Relaxed structures from a DFT study of Al substituting for Ni at the coincidence interface of Pnma NiSi(010) with two sheets of graphene

They can include metastable forms and reference structures, such as a clean host or a free molecule. Learned potentials proposed many of the starting structures, and made any amorphous part.

A slab (C84Ni65Si65), relaxed in r2SCAN+rVV10 with the first 58 atoms held:
214
Lattice="5.0979 5.5565 0 -10.1958 11.1131 0 0 0 31.92" pbc="T T F"
C -0.594 2.065 9.863
C 0.781 2.507 9.867
C -1.647 3.036 9.866
C 1.106 3.917 9.866
C -1.322 4.446 9.875
C 2.48 4.359 9.868
C 0.053 4.889 9.871
C -3.749 4.976 9.891
C -2.375 5.417 9.891
C 2.805 5.77 9.868
C -4.802 5.947 9.9
C 4.179 6.213 9.862
C 0.378 6.3 9.873
C 1.752 6.742 9.866
C -2.049 6.828 9.9
C -0.675 7.27 9.892
C -4.477 7.357 9.908
C -3.103 7.799 9.903
C -6.905 7.886 9.902
C 2.077 8.152 9.867
C -5.531 8.328 9.909
C -0.35 8.68 9.893
C -7.959 8.858 9.888
C 1.024 9.122 9.882
C -2.778 9.209 9.908
C -5.206 9.739 9.904
C -1.403 9.651 9.904
C -3.831 10.181 9.909
C -7.634 10.268 9.876
C -6.26 10.71 9.884
C -1.078 11.061 9.904
C -8.687 11.239 9.863
C -3.506 11.59 9.909
C -2.132 12.033 9.91
C -5.935 12.12 9.878
C -8.362 12.648 9.864
C -4.56 12.562 9.895
C -6.988 13.09 9.866
C -4.235 13.972 9.882
C -6.663 14.5 9.867
C -5.289 14.943 9.87
C -4.963 16.354 9.863
Si -2.741 3.088 13.341
Si 2.358 3.109 13.333
Si -0.199 5.089 13.341
Si -2.754 8.647 13.346
Si -7.851 8.66 13.332
Si -5.306 10.656 13.338
Si -0.206 10.655 13.345
Si -5.287 16.213 13.329
Ni 0.627 1.664 13.402
Ni -1.927 6.532 13.411
Ni 3.173 6.527 13.409
Ni -4.482 7.213 13.417
Ni 0.625 7.204 13.419
Ni -7.029 12.102 13.413
Ni -1.935 12.096 13.412
Ni -4.481 12.772 13.406
C 0.391 1.043 6.509
C -0.662 2.016 6.509
C 2.09 2.895 6.509
C -0.337 3.425 6.51
C 1.037 3.868 6.509
C -2.765 3.954 6.516
C -1.391 4.398 6.514
C 3.79 4.747 6.509
C -3.818 4.927 6.522
C 1.362 5.277 6.51
C 2.736 5.721 6.509
C -1.065 5.806 6.517
C 0.309 6.25 6.514
C -3.493 6.335 6.525
C -2.119 6.779 6.523
C -5.92 6.864 6.528
C 3.062 7.129 6.51
C -4.547 7.308 6.528
C 0.634 7.658 6.516
C -6.974 7.837 6.526
C 2.008 8.102 6.514
C -1.794 8.187 6.525
C -0.42 8.631 6.522
C -4.221 8.716 6.528
C -6.649 9.246 6.523
C -2.847 9.16 6.528
C -5.275 9.69 6.526
C -0.094 10.04 6.524
C -7.702 10.219 6.518
C -2.522 10.569 6.528
C -1.148 11.012 6.528
C -4.949 11.098 6.523
C -3.576 11.542 6.526
C -7.377 11.627 6.514
C -6.003 12.071 6.518
C -8.431 12.6 6.51
C -3.25 12.95 6.523
C -5.678 13.479 6.515
C -4.304 13.923 6.518
C -6.731 14.452 6.51
C -3.978 15.331 6.515
C -5.032 16.305 6.51
Si -0.931 2.234 14.946
Si -3.486 5.946 14.946
Si -6.042 7.804 14.945
Si -0.936 7.796 14.946
Si -8.586 11.519 14.95
Si -3.491 11.514 14.949
Si -6.033 13.36 14.948
Ni 0.729 3.764 14.955
Ni -1.824 4.419 14.962
Ni 3.281 4.428 14.962
Si 1.617 5.947 14.954
Ni -4.378 9.328 14.953
Ni 0.727 9.319 14.951
Ni -6.927 9.988 14.953
Ni -1.829 9.982 14.957
Ni -4.372 14.888 14.956
Ni 0.645 1.665 16.643
Si -2.775 3.161 16.611
Si 2.326 3.173 16.615
Si -0.221 5.018 16.614
Ni -1.903 6.528 16.635
Ni 3.198 6.532 16.648
Ni -4.459 7.213 16.636
Ni 0.644 7.211 16.642
Si -7.874 8.732 16.611
Si -2.777 8.716 16.602
Si -5.327 10.589 16.606
Si -0.226 10.576 16.607
Ni -7.002 12.097 16.64
Ni -1.904 12.093 16.638
Ni -4.456 12.778 16.643
Si -5.318 16.141 16.617
Si -0.95 2.256 18.295
Ni 0.733 3.759 18.299
Ni -1.821 4.431 18.282
Ni 3.281 4.437 18.297
Si -3.51 5.931 18.28
Si 1.592 5.939 18.294
Si -6.057 7.819 18.283
Si -0.959 7.803 18.286
Ni -4.368 9.319 18.278
Ni 0.729 9.309 18.29
Ni -6.914 10.003 18.286
Ni -1.823 9.987 18.274
Si -8.596 11.51 18.297
Si -3.505 11.498 18.283
Si -6.055 13.37 18.296
Ni -4.364 14.879 18.291
Ni -1.922 6.523 19.936
Ni 3.193 6.54 19.946
Ni -4.465 7.21 19.934
Ni 0.64 7.213 19.947
Si -2.789 8.708 19.93
Si -0.233 10.581 19.942
Ni -1.911 12.101 19.929
Ni -4.45 12.776 19.936
Ni 0.64 1.66 19.963
Si -2.766 3.166 19.958
Si 2.33 3.16 19.961
Si -0.237 5.024 19.957
Si -7.857 8.739 19.954
Si -5.314 10.59 19.954
Ni -7 12.099 19.963
Si -5.316 16.153 19.95
Ni 0.727 3.755 21.597
Ni -1.844 4.425 21.633
Ni 3.262 4.439 21.615
Si -3.536 5.948 21.635
Si 1.629 5.98 21.633
Si -6.035 7.842 21.591
Si -0.978 7.785 21.606
Ni -4.363 9.333 21.63
Ni 0.719 9.299 21.596
Ni -6.904 10.021 21.624
Ni -1.858 9.984 21.562
Ni -4.36 14.869 21.571
Si -0.968 2.24 21.664
Si -8.582 11.535 21.677
Si -3.505 11.547 21.653
Si -6.01 13.334 21.652
Si -0.202 5.071 23.213
Ni 0.624 7.248 23.233
Si -2.744 8.667 23.243
Si -0.375 10.541 23.183
Ni -1.913 12.196 23.195
Si -5.336 16.152 23.168
Ni 0.587 1.628 23.329
Si 2.328 3.091 23.267
Ni -1.953 6.512 23.265
Si -7.89 8.79 23.329
Si -5.306 10.556 23.329
Ni -6.964 12.097 23.283
Ni -4.417 12.816 23.318
Si -2.811 3.249 23.4
Ni 3.173 6.62 23.392
Ni -4.478 7.178 23.359
Ni 0.822 3.797 24.723
Ni 3.279 4.519 24.817
Ni 0.443 9.237 24.784
Ni -4.425 14.968 24.83
Ni -1.673 4.624 24.898
Si -3.586 5.721 24.927
Ni -4.12 9.348 24.88
Ni -6.951 10.006 24.887
Si -0.933 2.472 25.012
Si 1.476 5.915 25.002
Si -6.038 8.024 24.992
Si -6.171 13.511 24.961
Si -3.049 11.478 25.14
Si -0.692 7.032 25.217
Ni -0.755 11.371 25.277
Ni -5.207 11.607 25.324
Si 0.016 0.379 25.43
Si -1.791 9.289 25.451

A slab (AlC84Ni64Si65), relaxed in r2SCAN+rVV10 with the first 58 atoms held:
214
Lattice="5.0979 5.5565 0 -10.1958 11.1131 0 0 0 31.92" pbc="T T F"
C -0.594 2.065 9.863
C 0.781 2.507 9.867
C -1.647 3.036 9.866
C 1.106 3.917 9.866
C -1.322 4.446 9.875
C 2.48 4.359 9.868
C 0.053 4.889 9.871
C -3.749 4.976 9.891
C -2.375 5.417 9.891
C 2.805 5.77 9.868
C -4.802 5.947 9.9
C 4.179 6.213 9.862
C 0.378 6.3 9.873
C 1.752 6.742 9.866
C -2.049 6.828 9.9
C -0.675 7.27 9.892
C -4.477 7.357 9.908
C -3.103 7.799 9.903
C -6.905 7.886 9.902
C 2.077 8.152 9.867
C -5.531 8.328 9.909
C -0.35 8.68 9.893
C -7.959 8.858 9.888
C 1.024 9.122 9.882
C -2.778 9.209 9.908
C -5.206 9.739 9.904
C -1.403 9.651 9.904
C -3.831 10.181 9.909
C -7.634 10.268 9.876
C -6.26 10.71 9.884
C -1.078 11.061 9.904
C -8.687 11.239 9.863
C -3.506 11.59 9.909
C -2.132 12.033 9.91
C -5.935 12.12 9.878
C -8.362 12.648 9.864
C -4.56 12.562 9.895
C -6.988 13.09 9.866
C -4.235 13.972 9.882
C -6.663 14.5 9.867
C -5.289 14.943 9.87
C -4.963 16.354 9.863
Si -2.741 3.088 13.341
Si 2.358 3.109 13.333
Si -0.199 5.089 13.341
Si -2.754 8.647 13.346
Si -7.851 8.66 13.332
Si -5.306 10.656 13.338
Si -0.206 10.655 13.345
Si -5.287 16.213 13.329
Ni 0.627 1.664 13.402
Ni -1.927 6.532 13.411
Ni 3.173 6.527 13.409
Ni -4.482 7.213 13.417
Ni 0.625 7.204 13.419
Ni -7.029 12.102 13.413
Ni -1.935 12.096 13.412
Ni -4.481 12.772 13.406
C 0.408 0.984 6.501
C -0.646 1.958 6.501
C 2.107 2.837 6.501
C -0.32 3.366 6.502
C 1.054 3.81 6.501
C -2.748 3.895 6.508
C -1.374 4.339 6.506
C 3.806 4.689 6.501
C -3.801 4.868 6.513
C 1.379 5.218 6.502
C -1.049 5.747 6.508
C 2.753 5.662 6.501
C 0.325 6.191 6.506
C -3.476 6.276 6.516
C -2.102 6.72 6.514
C -5.904 6.806 6.519
C 3.078 7.07 6.502
C -4.53 7.249 6.519
C 0.651 7.599 6.508
C -6.957 7.779 6.518
C 2.025 8.043 6.505
C -1.777 8.129 6.516
C -0.403 8.572 6.514
C -4.205 8.658 6.519
C -2.83 9.102 6.519
C -6.632 9.187 6.515
C -5.258 9.631 6.518
C -0.078 9.981 6.516
C -7.686 10.16 6.51
C -2.505 10.51 6.519
C -4.933 11.039 6.515
C -1.131 10.954 6.519
C -3.559 11.483 6.518
C -7.36 11.568 6.507
C -5.986 12.012 6.51
C -8.414 12.541 6.503
C -3.233 12.891 6.515
C -5.661 13.42 6.507
C -4.287 13.864 6.51
C -6.715 14.394 6.503
C -3.962 15.273 6.507
C -5.015 16.246 6.503
Si -0.93 2.234 14.946
Si -3.485 5.946 14.945
Si -6.042 7.805 14.945
Si -0.934 7.797 14.945
Si -3.49 11.514 14.947
Si -6.035 13.362 14.947
Ni 0.73 3.765 14.955
Ni -1.822 4.42 14.961
Ni 3.281 4.428 14.963
Si 1.617 5.947 14.953
Ni -4.378 9.329 14.956
Ni 0.728 9.32 14.954
Ni -6.928 9.989 14.953
Ni -1.828 9.983 14.953
Si -8.588 11.52 14.95
Ni -4.373 14.889 14.955
Ni 0.644 1.665 16.646
Si -2.771 3.161 16.612
Si 2.325 3.174 16.617
Si -0.219 5.016 16.615
Ni -1.901 6.529 16.633
Ni 3.199 6.533 16.647
Ni -4.457 7.215 16.635
Ni 0.647 7.21 16.643
Si -7.876 8.732 16.608
Si -2.774 8.719 16.601
Si -5.329 10.592 16.605
Si -0.226 10.579 16.604
Ni -7.004 12.099 16.64
Ni -1.905 12.095 16.636
Ni -4.459 12.781 16.639
Si -5.318 16.141 16.618
Si -0.95 2.252 18.299
Ni 0.734 3.757 18.305
Ni -1.816 4.431 18.285
Ni 3.283 4.436 18.3
Si -3.505 5.93 18.275
Si 1.598 5.937 18.296
Si -6.061 7.825 18.276
Si -0.956 7.806 18.28
Ni -4.369 9.323 18.274
Ni 0.734 9.311 18.286
Ni -6.919 10.006 18.281
Ni -1.821 9.991 18.272
Si -8.6 11.512 18.301
Si -3.506 11.502 18.279
Si -6.056 13.368 18.3
Ni -4.366 14.88 18.293
Ni -1.919 6.526 19.933
Ni -4.461 7.215 19.921
Ni 0.644 7.217 19.94
Si -2.779 8.71 19.921
Si -5.322 10.596 19.947
Si -0.228 10.589 19.935
Ni -1.912 12.103 19.921
Ni -4.447 12.782 19.936
Ni 0.64 1.658 19.973
Si -2.765 3.17 19.962
Si 2.325 3.165 19.97
Si -0.235 5.025 19.962
Ni 3.197 6.54 19.958
Si -7.856 8.748 19.96
Ni -7.006 12.099 19.971
Si -5.316 16.143 19.964
Ni 0.723 3.761 21.609
Ni -1.844 4.432 21.639
Ni 3.256 4.432 21.635
Si -3.534 5.96 21.63
Si 1.625 5.99 21.637
Si -6.032 7.835 21.575
Si -0.967 7.794 21.595
Ni -4.355 9.328 21.595
Ni 0.719 9.317 21.595
Ni -1.853 9.996 21.552
Si -5.992 13.338 21.642
Ni -4.35 14.872 21.597
Si -0.971 2.246 21.672
Ni -6.905 10.013 21.652
Si -8.585 11.536 21.691
Si -3.504 11.559 21.652
Si -0.208 5.097 23.209
Ni 0.616 7.271 23.238
Si -2.718 8.682 23.228
Si -0.382 10.564 23.186
Ni -1.924 12.219 23.204
Si -5.36 16.18 23.167
Ni 0.576 1.631 23.345
Si 2.331 3.062 23.268
Ni -1.951 6.533 23.257
Si -5.276 10.529 23.297
Ni -6.926 12.076 23.262
Si -2.824 3.269 23.411
Ni 3.152 6.631 23.402
Ni -4.469 7.202 23.351
Si -7.87 8.815 23.389
Ni -4.404 12.815 23.356
Ni 0.818 3.808 24.694
Ni 3.255 4.499 24.813
Ni 0.435 9.275 24.797
Ni -1.682 4.655 24.899
Si -3.598 5.753 24.927
Si -6.022 8.12 24.938
Ni -4.081 9.344 24.862
Ni -4.462 15.023 24.862
Si -0.933 2.503 25.001
Si 1.461 5.919 25.013
Si -6.156 13.499 24.954
Si -3.107 11.474 25.112
Si -0.691 7.046 25.223
Ni -0.778 11.431 25.271
Ni -5.327 11.528 25.299
Al -7.39 10.422 25.351
Si -0.122 0.38 25.483
Si -1.778 9.323 25.453

A slab (AlC84Ni64Si65), relaxed in r2SCAN+rVV10 with the first 58 atoms held:
214
Lattice="5.0979 5.5565 0 -10.1958 11.1131 0 0 0 31.92" pbc="T T F"
C -0.594 2.065 9.863
C 0.781 2.507 9.867
C -1.647 3.036 9.866
C 1.106 3.917 9.866
C -1.322 4.446 9.875
C 2.48 4.359 9.868
C 0.053 4.889 9.871
C -3.749 4.976 9.891
C -2.375 5.417 9.891
C 2.805 5.77 9.868
C -4.802 5.947 9.9
C 4.179 6.213 9.862
C 0.378 6.3 9.873
C 1.752 6.742 9.866
C -2.049 6.828 9.9
C -0.675 7.27 9.892
C -4.477 7.357 9.908
C -3.103 7.799 9.903
C -6.905 7.886 9.902
C 2.077 8.152 9.867
C -5.531 8.328 9.909
C -0.35 8.68 9.893
C -7.959 8.858 9.888
C 1.024 9.122 9.882
C -2.778 9.209 9.908
C -5.206 9.739 9.904
C -1.403 9.651 9.904
C -3.831 10.181 9.909
C -7.634 10.268 9.876
C -6.26 10.71 9.884
C -1.078 11.061 9.904
C -8.687 11.239 9.863
C -3.506 11.59 9.909
C -2.132 12.033 9.91
C -5.935 12.12 9.878
C -8.362 12.648 9.864
C -4.56 12.562 9.895
C -6.988 13.09 9.866
C -4.235 13.972 9.882
C -6.663 14.5 9.867
C -5.289 14.943 9.87
C -4.963 16.354 9.863
Si -2.741 3.088 13.341
Si 2.358 3.109 13.333
Si -0.199 5.089 13.341
Si -2.754 8.647 13.346
Si -7.851 8.66 13.332
Si -5.306 10.656 13.338
Si -0.206 10.655 13.345
Si -5.287 16.213 13.329
Ni 0.627 1.664 13.402
Ni -1.927 6.532 13.411
Ni 3.173 6.527 13.409
Ni -4.482 7.213 13.417
Ni 0.625 7.204 13.419
Ni -7.029 12.102 13.413
Ni -1.935 12.096 13.412
Ni -4.481 12.772 13.406
Al -0.654 1.921 4.44
C 0.406 0.942 6.531
C 0.731 2.362 6.535
C 2.107 2.802 6.519
C -1.714 2.897 6.534
C -0.329 3.339 6.533
C -2.767 3.868 6.518
C 2.423 4.211 6.519
C 3.797 4.644 6.519
C -0.006 4.752 6.519
C 1.367 5.184 6.518
C -2.438 5.275 6.516
C -1.061 5.717 6.516
C -4.863 5.801 6.515
C 4.119 6.055 6.535
C -3.489 6.244 6.515
C 1.683 6.592 6.518
C -5.914 6.771 6.515
C 3.06 7.033 6.532
C -0.738 7.126 6.514
C 0.635 7.566 6.515
C -3.163 7.654 6.515
C -1.79 8.096 6.514
C -5.589 8.181 6.515
C -4.215 8.623 6.515
C 0.96 8.978 6.516
C -6.64 9.15 6.514
C -1.465 9.505 6.515
C -0.091 9.948 6.515
C -3.889 10.033 6.515
C -2.516 10.475 6.515
C -6.314 10.56 6.513
C -4.94 11.003 6.514
C -8.736 11.083 6.516
C -7.365 11.53 6.514
C -2.19 11.884 6.515
C -4.615 12.411 6.514
C -7.041 12.942 6.515
C -3.242 12.854 6.514
C -5.667 13.382 6.514
C -2.916 14.263 6.514
C -5.344 14.791 6.516
C -3.968 15.233 6.514
Si -0.929 2.232 14.947
Si -3.486 5.944 14.945
Si -6.044 7.806 14.945
Si -0.936 7.797 14.944
Si -3.491 11.515 14.947
Si -6.035 13.361 14.948
Ni 0.731 3.762 14.957
Ni -1.823 4.418 14.962
Ni 3.283 4.427 14.963
Si 1.618 5.943 14.951
Ni -4.38 9.329 14.956
Ni 0.727 9.319 14.955
Ni -6.928 9.99 14.956
Ni -1.831 9.982 14.956
Si -8.588 11.521 14.952
Ni -4.372 14.89 14.957
Si -2.769 3.152 16.609
Si 2.328 3.176 16.621
Si -0.219 5.013 16.615
Ni -1.902 6.524 16.63
Ni 3.2 6.527 16.645
Ni -4.462 7.214 16.635
Ni 0.646 7.205 16.637
Si -7.879 8.739 16.615
Si -2.779 8.715 16.601
Si -5.33 10.594 16.607
Si -0.232 10.58 16.603
Ni -7.004 12.101 16.647
Ni -1.908 12.097 16.637
Ni -4.459 12.785 16.64
Si -5.314 16.14 16.623
Ni 0.647 1.664 16.65
Si -0.948 2.241 18.303
Ni 0.736 3.751 18.303
Ni -1.819 4.42 18.28
Ni 3.287 4.437 18.305
Si -3.51 5.919 18.267
Si 1.598 5.933 18.293
Si -6.065 7.827 18.278
Si -0.959 7.797 18.277
Ni -4.373 9.326 18.276
Ni 0.727 9.3 18.274
Ni -6.92 10.01 18.292
Ni -1.829 9.987 18.271
Si -8.598 11.519 18.314
Si -3.507 11.508 18.282
Si -6.054 13.374 18.303
Ni -4.365 14.888 18.306
Si -2.776 3.15 19.943
Ni -1.926 6.51 19.92
Ni -4.468 7.202 19.912
Ni 0.633 7.198 19.939
Si -2.785 8.691 19.91
Si -5.317 10.61 19.943
Si -0.237 10.574 19.924
Ni -1.911 12.105 19.922
Ni -4.45 12.794 19.945
Ni 0.645 1.662 19.984
Si 2.337 3.178 19.981
Si -0.235 5.013 19.956
Ni 3.194 6.53 19.962
Si -7.867 8.753 19.97
Ni -6.997 12.115 19.985
Si -5.315 16.144 19.985
Ni -1.858 9.969 21.54
Ni 0.725 3.745 21.608
Ni -1.855 4.417 21.608
Si -3.544 5.921 21.603
Si 1.604 5.955 21.628
Si -6.025 7.849 21.566
Si -0.991 7.767 21.596
Ni -4.363 9.334 21.583
Ni 0.707 9.274 21.574
Ni -6.892 10.028 21.627
Si -3.503 11.538 21.62
Ni -4.354 14.896 21.648
Si -0.987 2.243 21.663
Ni 3.278 4.449 21.654
Si -8.584 11.526 21.669
Si -5.991 13.356 21.671
Ni -1.889 12.167 23.142
Si -0.234 5.035 23.239
Ni -1.976 6.5 23.24
Ni 0.598 7.223 23.227
Si -2.788 8.65 23.205
Si -0.375 10.506 23.17
Ni 0.628 1.66 23.31
Si 2.318 3.144 23.309
Ni -4.482 7.127 23.312
Si -7.83 8.739 23.313
Si -5.225 10.572 23.342
Ni -6.922 12.094 23.322
Si -5.353 16.183 23.335
Si -2.866 3.265 23.39
Ni 3.144 6.61 23.369
Ni -4.38 12.74 23.391
Ni 0.749 3.771 24.797
Ni 3.251 4.463 24.822
Ni 0.358 9.183 24.795
Ni -6.823 10 24.818
Ni -4.31 14.898 24.814
Si -1.008 2.434 24.899
Ni -1.741 4.634 24.901
Si -3.69 5.684 24.939
Ni -4.14 9.295 24.862
Si -8.568 11.437 24.891
Si -3.19 11.363 24.894
Si -6.053 13.498 24.903
Si 1.492 5.898 24.988
Si -6 7.932 25.012
Si -0.717 6.956 25.204
Ni -0.89 11.275 25.275
Si -1.877 9.189 25.492

A slab (AlC84Ni64Si65), relaxed in r2SCAN+rVV10 with the first 58 atoms held:
214
Lattice="5.0979 5.5565 0 -10.1958 11.1131 0 0 0 31.92" pbc="T T F"
C -0.594 2.065 9.863
C 0.781 2.507 9.867
C -1.647 3.036 9.866
C 1.106 3.917 9.866
C -1.322 4.446 9.875
C 2.48 4.359 9.868
C 0.053 4.889 9.871
C -3.749 4.976 9.891
C -2.375 5.417 9.891
C 2.805 5.77 9.868
C -4.802 5.947 9.9
C 4.179 6.213 9.862
C 0.378 6.3 9.873
C 1.752 6.742 9.866
C -2.049 6.828 9.9
C -0.675 7.27 9.892
C -4.477 7.357 9.908
C -3.103 7.799 9.903
C -6.905 7.886 9.902
C 2.077 8.152 9.867
C -5.531 8.328 9.909
C -0.35 8.68 9.893
C -7.959 8.858 9.888
C 1.024 9.122 9.882
C -2.778 9.209 9.908
C -5.206 9.739 9.904
C -1.403 9.651 9.904
C -3.831 10.181 9.909
C -7.634 10.268 9.876
C -6.26 10.71 9.884
C -1.078 11.061 9.904
C -8.687 11.239 9.863
C -3.506 11.59 9.909
C -2.132 12.033 9.91
C -5.935 12.12 9.878
C -8.362 12.648 9.864
C -4.56 12.562 9.895
C -6.988 13.09 9.866
C -4.235 13.972 9.882
C -6.663 14.5 9.867
C -5.289 14.943 9.87
C -4.963 16.354 9.863
Si -2.741 3.088 13.341
Si 2.358 3.109 13.333
Si -0.199 5.089 13.341
Si -2.754 8.647 13.346
Si -7.851 8.66 13.332
Si -5.306 10.656 13.338
Si -0.206 10.655 13.345
Si -5.287 16.213 13.329
Ni 0.627 1.664 13.402
Ni -1.927 6.532 13.411
Ni 3.173 6.527 13.409
Ni -4.482 7.213 13.417
Ni 0.625 7.204 13.419
Ni -7.029 12.102 13.413
Ni -1.935 12.096 13.412
Ni -4.481 12.772 13.406
C 0.445 1.096 6.504
C -0.609 2.069 6.504
C 2.144 2.948 6.504
C -0.284 3.477 6.505
C 1.09 3.921 6.504
C -2.711 4.006 6.511
C -1.337 4.45 6.509
C 3.843 4.8 6.504
C -3.765 4.979 6.517
C 1.416 5.329 6.505
C 2.79 5.773 6.504
C -1.012 5.858 6.512
C 0.362 6.302 6.509
C -3.439 6.388 6.519
C -2.065 6.831 6.517
C -5.867 6.917 6.522
C 3.115 7.181 6.505
C -4.493 7.361 6.522
C 0.687 7.71 6.511
C -6.92 7.89 6.52
C -1.74 8.24 6.519
C 2.061 8.154 6.509
C -0.366 8.684 6.517
C -4.168 8.769 6.522
C -2.794 9.213 6.523
C -6.595 9.298 6.518
C -5.221 9.742 6.52
C -0.041 10.092 6.519
C -7.649 10.271 6.512
C -2.468 10.621 6.523
C -1.094 11.065 6.522
C -4.896 11.15 6.518
C -3.522 11.594 6.521
C -7.323 11.68 6.51
C -5.949 12.123 6.513
C -8.377 12.652 6.505
C -3.197 13.002 6.518
C -5.624 13.532 6.51
C -4.25 13.976 6.513
C -6.678 14.505 6.506
C -3.925 15.384 6.51
C -4.978 16.357 6.505
Si -0.931 2.232 14.947
Si -3.486 5.945 14.945
Si -6.044 7.804 14.948
Si -0.935 7.796 14.944
Si -3.488 11.516 14.948
Si -6.035 13.363 14.947
Ni 0.73 3.763 14.954
Ni -1.823 4.418 14.961
Ni 3.283 4.429 14.958
Si 1.617 5.945 14.951
Ni -4.379 9.329 14.953
Ni 0.727 9.319 14.95
Ni -6.928 9.989 14.957
Ni -1.83 9.982 14.96
Si -8.587 11.52 14.951
Ni -4.371 14.89 14.954
Ni 0.646 1.665 16.646
Si -2.771 3.155 16.609
Si 2.327 3.179 16.617
Si -0.219 5.013 16.614
Ni -1.901 6.524 16.63
Ni 3.198 6.528 16.646
Ni -4.459 7.214 16.635
Ni 0.645 7.206 16.638
Si -7.877 8.737 16.613
Si -2.777 8.714 16.601
Si -5.327 10.596 16.602
Si -0.228 10.578 16.604
Ni -7.002 12.102 16.646
Ni -1.906 12.097 16.647
Ni -4.457 12.785 16.637
Si -5.316 16.142 16.617
Si -0.951 2.243 18.302
Ni 0.733 3.753 18.301
Ni -1.819 4.421 18.282
Ni 3.286 4.441 18.303
Si -3.507 5.92 18.268
Si 1.596 5.935 18.294
Si -6.053 7.837 18.274
Si -0.96 7.798 18.28
Ni -4.366 9.329 18.273
Ni 0.731 9.299 18.278
Ni -6.918 10.011 18.287
Ni -1.826 9.986 18.27
Si -8.605 11.518 18.309
Si -3.512 11.51 18.288
Si -6.046 13.379 18.294
Ni -4.363 14.889 18.299
Ni -1.926 6.512 19.928
Ni -4.46 7.201 19.919
Ni 0.632 7.203 19.939
Si -2.788 8.7 19.923
Si -5.314 10.599 19.95
Si -0.227 10.572 19.93
Ni -1.897 12.104 19.9
Ni 0.639 1.661 19.984
Si -2.771 3.155 19.955
Si 2.33 3.174 19.969
Si -0.239 5.013 19.96
Ni 3.194 6.534 19.963
Si -7.871 8.757 19.969
Ni -6.999 12.114 19.951
Ni -4.453 12.797 19.957
Si -5.313 16.141 19.986
Ni 0.715 3.745 21.618
Ni -1.846 4.414 21.631
Ni 3.263 4.462 21.634
Si -3.533 5.931 21.622
Si 1.595 5.971 21.629
Si -6.015 7.836 21.562
Si -0.988 7.763 21.608
Ni -4.355 9.331 21.629
Ni 0.713 9.28 21.587
Ni -6.888 10.046 21.61
Ni -1.838 9.957 21.554
Si -3.46 11.502 21.577
Si -0.985 2.23 21.68
Si -8.582 11.535 21.674
Si -6.037 13.361 21.662
Ni -4.37 14.914 21.671
Si 2.334 3.143 23.249
Ni 0.597 7.227 23.241
Si -7.797 8.742 23.245
Si -0.364 10.51 23.189
Ni -1.884 12.161 23.156
Ni -4.354 12.793 23.154
Si -0.209 5.022 23.271
Ni -1.965 6.502 23.268
Ni -4.475 7.156 23.337
Si -2.767 8.667 23.261
Si -5.273 10.652 23.311
Si -5.393 16.186 23.334
Ni 0.618 1.616 23.357
Si -2.872 3.276 23.408
Ni 3.123 6.615 23.398
Ni -7.004 12.122 23.355
Ni 0.82 3.713 24.848
Ni 3.243 4.462 24.846
Ni 0.381 9.212 24.822
Ni -6.902 9.995 24.836
Si -1.02 2.454 24.911
Ni -1.711 4.633 24.922
Ni -4.185 9.431 24.87
Si -3.647 5.705 24.954
Si 1.463 5.905 25.007
Si -5.99 7.973 24.999
Si -3.136 11.53 25.046
Si -8.534 11.536 25.103
Al -4.612 14.406 25.06
Si -0.724 7.018 25.214
Ni -0.831 11.334 25.286
Ni -5.292 11.98 25.259
Si -1.874 9.275 25.474
Si -7.04 13.438 25.507
